Within DFT (PBE), Ti<sub>2</sub>TaNbMo<sub>4</sub> [P2<sub>1</sub>/m, No. 11] (2 + 2 superlattice) is found to have an average nearest-neighbor distance around Nb (CN = 14) of 2.959 Å and an average nearest-neighbor distance around Ta (CN = 14) of 2.958 Å.